DFT results

Pb3Cu2Zn2P4 (lead copper zinc phosphide) (P-3m1, No. 164) by r²SCAN => E_form -0.11 eV per atom
PtZrSe2Te2 (P-3m1, No. 164) by optB88-vdW (remark: doubtful: it includes the strain energy of another functional's geometry) => E_form -0.83 eV per atom